{"formula": "N5S5Cl", "sg": "C2/c, No. 15", "case": "I-on-Cl substitution (I_Cl), 1 in every 4 substituted", "xc": "PET-OMat-S (machine-learned potential)", "remark": "doubtful: it includes the strain energy of another functional's geometry", "substitution energy [eV]": 0.48}
{"formula": "Sc6Ag5Sn", "sg": "Immm", "xc": "DFT (PBEsol)", "elastic Debye temperature [K]": 272.7}